{"compound": "HfSnO4", "space_group": "Cmmm, #65", "system": "temperature: 300", "method": "DFT-HSE06", "HSE06 lattice thermal conductivity κ_lat in the c direction at 300 K from the phonon Boltzmann equation [W/(m·K)]": 47.93}